* YScMg4 [Immm]: r²SCAN volume 24.9 Å3/atom
* AgAuCl2 [C2/m]: r2SCAN+rVV10 nearest-neighbour Au–Cl distance 2.29 Å, nearest-neighbour Ag–Cl distance 2.69 Å